[GGA-PBEsol] cubic Li3Ge (No. 225): volumetric mass density = 2.656 g/cm^3
[GGA-PBEsol] CaRhFeGe2 (I-4m2): volumetric mass density = 6.748 g/cm^3, nearest-neighbor distance averaged over all atoms = 2.539 Å, unit-cell parameter a = 4.079 Å, c-axis length = 10.18 Å, average Rh-site bond length (4 nearest neighbors) = 2.382 Å
[r²SCAN] hexagonal Re2GaC (No. 187): volumetric mass density = 15.25 g/cm^3, nearest-neighbor distance averaged over all atoms = 2.292 Å, unit-cell parameter a = 2.843 Å, c-axis length = 7.068 Å, shortest Re–X distance (X any atom) = 2.159 Å
[GGA-PBEsol] rhombohedral MnFe3Pb4 (No. 146): volumetric mass density = 11.63 g/cm^3, nearest-neighbor distance averaged over all atoms = 2.642 Å, unit-cell parameter a = 7.939 Å, c-axis length = 8.248 Å, average Pb-site bond length (13 nearest neighbors) = 3.103 Å
[r²SCAN] Ti2W2CoAl7 (Imm2): volumetric mass density = 6.695 g/cm^3, nearest-neighbor distance averaged over all atoms = 2.672 Å, unit-cell parameter a = 3.865 Å, unit-cell parameter b = 3.937 Å, c-axis length = 23.18 Å, average W-site bond length (12 nearest neighbors) = 2.776 Å
[r²SCAN] trigonal Pb3Se2Te (No. 157): volumetric mass density = 6.457 g/cm^3, nearest-neighbor distance averaged over all atoms = 2.990 Å, unit-cell parameter a = 9.148 Å, c-axis length = 6.439 Å, average Pb-site bond length (4 nearest neighbors) = 3.045 Å
[r²SCAN] cubic perovskite KYbF3 (No. 221): volumetric mass density = 5.524 g/cm^3, nearest-neighbor distance averaged over all atoms = 2.342 Å, unit-cell parameter a = 4.325 Å, average K-site bond length (12 nearest neighbors) = 3.058 Å
[r²SCAN] orthorhombic MgGeSbAs (No. 40), ordered, space group C2, 58% unlike pairs: volumetric mass density = 4.329 g/cm^3, nearest-neighbor distance averaged over all atoms = 2.539 Å, unit-cell parameter a = 8.750 Å, unit-cell parameter b = 8.669 Å, c-axis length = 11.88 Å
[r²SCAN] rhombohedral Cu3CdO4 (No. 166): volumetric mass density = 7.503 g/cm^3, nearest-neighbor distance averaged over all atoms = 2.137 Å, unit-cell parameter a = 3.065 Å, c-axis length = 59.89 Å, average Cu-site bond length (6 nearest neighbors) = 2.116 Å
[r²SCAN] cubic Mo3Sb (No. 223), (001) in-plane biaxial strain of +2%: volumetric mass density = 10.02 g/cm^3, nearest-neighbor distance averaged over all atoms = 2.628 Å, minimum first-shell distance around Sb = 2.833 Å, longest Sb bond length in the first coordination shell = 2.902 Å, ε⊥ (normal to the (001) plane) = -1.336 %
[r2SCAN+rVV10] trigonal Re2SSeTe2 (No. 156): volumetric mass density = 9.455 g/cm^3, nearest-neighbor distance averaged over all atoms = 2.533 Å
[HSE] orthorhombic Cs2SiAsP (No. 46): volumetric mass density = 3.785 g/cm^3, nearest-neighbor distance averaged over all atoms = 2.806 Å, unit-cell parameter a = 6.315 Å, unit-cell parameter b = 14.46 Å, c-axis length = 7.680 Å, average Cs-site bond length (10 nearest neighbors) = 3.797 Å
[r²SCAN] trigonal ZrTiVN3 (No. 164), ordered, space group P-3m1, 33% unlike pairs: volumetric mass density = 6.375 g/cm^3, nearest-neighbor distance averaged over all atoms = 2.140 Å, unit-cell parameter a = 3.066 Å, c-axis length = 14.85 Å
[r²SCAN] orthorhombic Sc2CuGa2 (No. 38): volumetric mass density = 5.600 g/cm^3, nearest-neighbor distance averaged over all atoms = 2.626 Å, unit-cell parameter a = 3.179 Å, unit-cell parameter b = 4.157 Å, c-axis length = 13.14 Å, average Cu-site bond length (9 nearest neighbors) = 2.727 Å
[GGA-PBEsol] CrTaF6 (P4/mmm), P4/mmm order with 67% unlike pairs: volumetric mass density = 4.316 g/cm^3, nearest-neighbor distance averaged over all atoms = 1.969 Å
[r²SCAN] Hf2Ge2TiO10 (R3m): volumetric mass density = 8.081 g/cm^3, nearest-neighbor distance averaged over all atoms = 2.055 Å, unit-cell parameter a = 3.457 Å, c-axis length = 42.30 Å, average Ge-site bond length (8 nearest neighbors) = 2.079 Å
[r²SCAN] orthorhombic Nb2P3 (No. 63): volumetric mass density = 5.745 g/cm^3, nearest-neighbor distance averaged over all atoms = 2.511 Å, unit-cell parameter a = 3.196 Å, unit-cell parameter b = 24.06 Å, c-axis length = 4.191 Å, mean first-shell distance at the P site = 2.526 Å
[r2SCAN+D3(BJ)] rhombohedral ZrSeHBr (No. 160): volumetric mass density = 5.487 g/cm^3, nearest-neighbor distance averaged over all atoms = 2.404 Å, unit-cell parameter a = 3.590 Å, c-axis length = 20.42 Å, average Zr-site bond length (3 nearest neighbors) = 2.075 Å
[HSE] Pb2TiO4 (I4/mmm): volumetric mass density = 8.939 g/cm^3, nearest-neighbor distance averaged over all atoms = 2.129 Å, unit-cell parameter a = 3.896 Å, c-axis length = 12.88 Å, mean first-shell distance at the Pb site = 2.551 Å
[r²SCAN] rhombohedral AuPd4 (No. 166): volumetric mass density = 13.39 g/cm^3, nearest-neighbor distance averaged over all atoms = 2.767 Å, unit-cell parameter a = 2.795 Å, c-axis length = 34.24 Å, shortest Au–X distance (X any atom) = 2.795 Å
[r²SCAN] cubic W3Pt (No. 223): volumetric mass density = 19.76 g/cm^3, nearest-neighbor distance averaged over all atoms = 2.577 Å, unit-cell parameter a = 5.007 Å, average W-site bond length (14 nearest neighbors) = 2.909 Å
[r²SCAN] tetragonal Cu2NF (No. 141): volumetric mass density = 6.433 g/cm^3, nearest-neighbor distance averaged over all atoms = 2.014 Å, unit-cell parameter a = 4.021 Å, c-axis length = 10.23 Å, average Cu-site bond length (5 nearest neighbors) = 2.069 Å
[HSE06+D3] C7H4I2O (P21): volumetric mass density = 2.737 g/cm^3, nearest-neighbor distance averaged over all atoms = 1.304 Å, unit-cell parameter a = 4.233 Å, unit-cell parameter b = 15.34 Å, c-axis length = 6.691 Å, ∠(a, c) of the conventional cell = 89.34 deg
[r²SCAN] trigonal CsMnRuO6 (No. 162): volumetric mass density = 4.343 g/cm^3, nearest-neighbor distance averaged over all atoms = 1.998 Å, unit-cell parameter a = 5.105 Å, c-axis length = 13.04 Å, average Ru-site bond length (6 nearest neighbors) = 1.896 Å
[r²SCAN] cubic PtLi7 (No. 225), (001) in-plane biaxial strain of +2%: volumetric mass density = 3.256 g/cm^3, longest Li bond length in the first coordination shell = 2.854 Å, ε⊥ (normal to the (001) plane) = -3.578 %
[HSE] orthorhombic BaCaAg4Ge2S8 (No. 16): volumetric mass density = 4.587 g/cm^3, nearest-neighbor distance averaged over all atoms = 2.407 Å, unit-cell parameter a = 6.799 Å, unit-cell parameter b = 6.981 Å, c-axis length = 7.708 Å, average Ba-site bond length (8 nearest neighbors) = 3.315 Å
[r²SCAN] tetragonal ordered GaP0.4As0.6 (No. 119): volumetric mass density = 4.862 g/cm^3, nearest-neighbor distance averaged over all atoms = 2.410 Å, unit-cell parameter a = 3.948 Å, c-axis length = 27.85 Å, average Ga-site bond length (4 nearest neighbors) = 2.416 Å
[HSE] cubic BiTlF6 (No. 225), uniaxial [001] strain of -1.2%: volumetric mass density = 5.130 g/cm^3, nearest-neighbor distance averaged over all atoms = 2.164 Å, minimum first-shell distance around F = 2.136 Å, longest F bond length in the first coordination shell = 2.253 Å, average lateral strain = 0.154 %
[GGA-PBEsol] NbMoCo (Cm), Cm order: volumetric mass density = 9.539 g/cm^3, nearest-neighbor distance averaged over all atoms = 2.542 Å, unit-cell parameter a = 7.901 Å, unit-cell parameter b = 7.552 Å, c-axis length = 6.124 Å, ∠(a, c) of the conventional cell = 109.2 deg
[GGA-PBEsol] orthorhombic Zn3STe2 (No. 44): volumetric mass density = 5.404 g/cm^3, nearest-neighbor distance averaged over all atoms = 2.428 Å, unit-cell parameter a = 4.132 Å, unit-cell parameter b = 12.39 Å, c-axis length = 5.802 Å, average Zn-site bond length (4 nearest neighbors) = 2.530 Å
[HSE] monoclinic MgNi2O3 (No. 12): volumetric mass density = 5.708 g/cm^3, nearest-neighbor distance averaged over all atoms = 2.091 Å, unit-cell parameter a = 5.139 Å, unit-cell parameter b = 8.902 Å, c-axis length = 5.120 Å, ∠(a, c) of the conventional cell = 109.6 deg
[r²SCAN] trigonal LaIrSbO6 (No. 163): volumetric mass density = 7.244 g/cm^3, nearest-neighbor distance averaged over all atoms = 2.056 Å, unit-cell parameter a = 5.305 Å, c-axis length = 10.33 Å